Calculations on Cu3BiSe4 (110) in #31 (slab thickness = 10.4 Å) with HSE (remark: doubtful: it includes the strain energy of another functional's geometry) yield a surface energy of 0.25 J/m2.

With r2SCAN+SOC, we obtain for the (001) surface of Nb10Mo in C2/m (6.2 Å film) (remark: doubtful: it includes the strain energy of another functional's geometry) a surface energy of 2.58 J/m2.

With r2SCAN+rVV10, we obtain for SrCoSeO6 (11-20) in #149 (slab thickness = 4.9 Å) (remark: doubtful: it includes the strain energy of another functional's geometry) a surface energy of 0.78 J/m2.

Calculations on Sc2HfGe2 (100) in #127 (slab thickness = 3.6 Å) with r2SCAN+SOC (remark: doubtful: it includes the strain energy of another functional's geometry) yield a surface energy of 1.91 J/m2.

With GGA-PBEsol, we obtain for Zr4AuGaN2 (11-20) in #187 (slab thickness = 4.9 Å) a surface energy of 1.87 J/m2.

With GGA-PBEsol, we obtain for lithium hexafluorozirconate (10-11) in #162 (slab thickness = 12.6 Å) a surface energy of 0.35 J/m2.

Calculations on the (100) surface of RbSrCl2Br in P4/mbm (3.8 Å film) with PET-OMAD-S (machine-learned potential) yield a surface energy of 0.25 J/m2.

Calculations on the (100) surface of GaAlBAs3 in Imm2 (11.3 Å film) with r²SCAN yield a surface energy of 0.73 J/m2.

Calculations on vanadium monoxide (11-20) in #166 (slab thickness = 9.2 Å) with r²SCAN (remark: doubtful) yield a surface energy of 0.31 J/m2.

Calculations on Rb2LiCrBr6 (10-10) in #164 (slab thickness = 12.6 Å) with GGA-PBEsol yield a surface energy of 0.10 J/m2.

Calculations on the (110) surface of Hf5MnRh4 in P4/mmm (9.0 Å film) with r²SCAN (remark: doubtful) yield a surface energy of 1.64 J/m2.

With SCAN+rVV10, we obtain for V2Ti2O7 (010) in #2 (slab thickness = 15.0 Å) (remark: doubtful: it includes the strain energy of another functional's geometry) a surface energy of 1.25 J/m2.

With MEAM (force field), we obtain for the (100) surface of V5Pd7 in C2/m (8.1 Å film) a surface energy of 2.25 J/m2.

With HISS, we obtain for Ba2BiI (10-10) in #166 (slab thickness = 13.1 Å) (remark: doubtful: it includes the strain energy of another functional's geometry) a surface energy of 0.63 J/m2.

Calculations on AgBiF4 (101) in #123 (slab thickness = 9.8 Å) with GGA-PBEsol yield a surface energy of 0.28 J/m2.

With r2SCAN+rVV10, we obtain for MnPt2Zn8 (010) in #71 (slab thickness = 3.5 Å) (remark: not the ground state) a surface energy of 1.19 J/m2.